Task: estimate the r²SCAN+U result for NdNiO2 (space group P4/mmm).
Answer: interband ε2 (3 eV) 3.1 and interband ε2 (5 eV) 3.9

Task: estimate the DFT-r2SCAN result for hexagonal titanium gallium antimonide (Ti10Ga3Sb3) (space group P-62m).
Answer: interband ε2 (3 eV) 11 and interband ε2 (5 eV) 9.5